| crystal | system | functional | remark | energy required to form the defect in charge state +1 [eV] | energy required to form the defect in charge state -1 [eV] |
|---|---|---|---|---|---|
| N occupying the oxygen site in underdense a-InGaZnO₄ (ρ = 5.53 g cm⁻³) | O site coordinated by one Ga (1.86 Å), one Zn (1.94 Å) and two In (2.32, 2.40 Å) in the pristine host, Fermi level at CBM, relative to ½N₂ and ½O₂ | HSE06 | a learned potential made the glass; not checked against measurements, and a related check on crystals missed; one site in one model | 5.99 | 3.87 |